Crystal; Space group; Method; Remark; Formation energy [eV atom⁻¹]
InAl2P2As; Imm2; GGA-PBEsol; -; -0.41
Pb2Si4C5Ge; Pm; revTPSS; doubtful: it includes the strain energy of another functional's geometry; 0.44